Simulation summary

[ωB97X-D3(BJ)] the gas-phase abstraction Cu(P(CH3)3)Cp + H → Cu(P(CH2)(CH3)2)Cp + H2: net atomic charge of Cu in the first product by Hirshfeld partitioning = 0.28 e, length of the new H-H bond in the second product = 0.76 Å, MBO of the newly formed H–H bond in the second product = 1.00